{"formula": "orthorhombic Ca2RhCu", "sg": "No. 38", "xc": "DFT-r2SCAN", "absorption cross section per particle volume (C_abs/V) for a small sphere immersed in water, 400 to 700 nm [μm²/μm³]": 22, "absorption cross section per particle volume (C_abs/V) for a small sphere immersed in water, 700 to 1350 nm [μm²/μm³]": 6.6}
{"formula": "cubic Hf4Rh7Ge6", "sg": "No. 229", "xc": "DFT-r2SCAN", "absorption cross section per particle volume (C_abs/V) for a small sphere immersed in water, 400 to 700 nm [μm²/μm³]": 9.9, "absorption cross section per particle volume (C_abs/V) for a small sphere immersed in water, 700 to 1350 nm [μm²/μm³]": 2.7}
{"formula": "rhombohedral Sc2N", "sg": "No. 166", "xc": "DFT-r2SCAN", "absorption cross section per particle volume (C_abs/V) for a small sphere immersed in water, 400 to 700 nm [μm²/μm³]": 24, "absorption cross section per particle volume (C_abs/V) for a small sphere immersed in water, 700 to 1350 nm [μm²/μm³]": 9.2}
{"formula": "monoclinic KV2TeO8", "sg": "No. 12", "xc": "DFT-r2SCAN", "absorption cross section per particle volume (C_abs/V) for a small sphere immersed in water, 400 to 700 nm [μm²/μm³]": 3.9, "absorption cross section per particle volume (C_abs/V) for a small sphere immersed in water, 700 to 1350 nm [μm²/μm³]": 5.7}
{"formula": "orthorhombic LaRhGa4", "sg": "No. 51", "xc": "DFT-r2SCAN", "absorption cross section per particle volume (C_abs/V) for a small sphere immersed in water, 400 to 700 nm [μm²/μm³]": 12, "absorption cross section per particle volume (C_abs/V) for a small sphere immersed in water, 700 to 1350 nm [μm²/μm³]": 2.8}
{"formula": "cubic MnPtZn2", "sg": "No. 225", "xc": "DFT-r2SCAN", "absorption cross section per particle volume (C_abs/V) for a small sphere immersed in water, 400 to 700 nm [μm²/μm³]": 26, "absorption cross section per particle volume (C_abs/V) for a small sphere immersed in water, 700 to 1350 nm [μm²/μm³]": 6.6}
{"formula": "orthorhombic Ir2InB2", "sg": "No. 70", "xc": "DFT-r2SCAN", "absorption cross section per particle volume (C_abs/V) for a small sphere immersed in water, 400 to 700 nm [μm²/μm³]": 9.2, "absorption cross section per particle volume (C_abs/V) for a small sphere immersed in water, 700 to 1350 nm [μm²/μm³]": 6.5}
{"formula": "tetragonal MgHfIr4Zn2", "sg": "No. 123", "xc": "DFT-r2SCAN", "absorption cross section per particle volume (C_abs/V) for a small sphere immersed in water, 400 to 700 nm [μm²/μm³]": 14, "absorption cross section per particle volume (C_abs/V) for a small sphere immersed in water, 700 to 1350 nm [μm²/μm³]": 7.3}
{"formula": "orthorhombic PtGe", "xc": "DFT-r2SCAN", "absorption cross section per particle volume (C_abs/V) for a small sphere immersed in water, 400 to 700 nm [μm²/μm³]": 11, "absorption cross section per particle volume (C_abs/V) for a small sphere immersed in water, 700 to 1350 nm [μm²/μm³]": 5.9}
{"formula": "VW2Mo", "sg": "F-43m", "xc": "DFT-r2SCAN", "absorption cross section per particle volume (C_abs/V) for a small sphere immersed in water, 400 to 700 nm [μm²/μm³]": 11, "absorption cross section per particle volume (C_abs/V) for a small sphere immersed in water, 700 to 1350 nm [μm²/μm³]": 4.0}
{"formula": "hexagonal SrAu6In4", "sg": "No. 174", "xc": "DFT-r2SCAN", "absorption cross section per particle volume (C_abs/V) for a small sphere immersed in water, 400 to 700 nm [μm²/μm³]": 20, "absorption cross section per particle volume (C_abs/V) for a small sphere immersed in water, 700 to 1350 nm [μm²/μm³]": 2.8}
{"formula": "monoclinic La3Pd2Ge7", "sg": "No. 10", "xc": "DFT-r2SCAN", "absorption cross section per particle volume (C_abs/V) for a small sphere immersed in water, 400 to 700 nm [μm²/μm³]": 15, "absorption cross section per particle volume (C_abs/V) for a small sphere immersed in water, 700 to 1350 nm [μm²/μm³]": 4.3}